layered perovskite Rb2MgF4: calculated and measured properties

Lattice constant c: calculated: GGA-PBEsol 13.73 Å; r²SCAN 13.78 Å; HSE 13.9 Å | experiment: 13.79 Å (K2NiF4 type)
Lattice constant a: calculated: r²SCAN 4.043 Å; GGA-PBEsol 4.054 Å; HSE 4.083 Å | experiment: 4.055 Å (K2NiF4 type)